## Tl₂FeSe₂ (C2/m, #12)
r2SCAN meta-GGA results
computed least direct gap: 0.80 eV

## Li₄Cr₂ReO₇ (P1, #1)
r²SCAN+rVV10 results
density: 5.93 g/cm³
energy above competing phases: 61 meV/atom
cohesive energy: 5.20 eV/atom

## ZnMn4Fe2O7 (C2)
r²SCAN+U results
volume: 10.6 Å³ per atom

## RbHg2 (I41/amd)
r2SCAN meta-GGA results
volume: 37.3 Å³ per atom

## SiHCl₃ (P6₃, #173)
HSE06 hybrid DFT results
computed band gap: 7.43 eV

## RbLaTi2O6 (Amm2)
r2SCAN meta-GGA results
density: 5.62 g/cm³
energy above competing phases: 6 meV/atom
cohesive energy: 6.41 eV/atom

## LiCuO (Cmme, #67)
r2SCAN meta-GGA results
density: 4.73 g/cm³
energy above competing phases: 41 meV/atom
cohesive energy: 4.03 eV/atom

## MgTiN₂ (R3̄m, #166)
HSE06 hybrid DFT results
computed least direct gap: 2.59 eV
density: 4.30 g/cm³
energy above competing phases: -122 meV/atom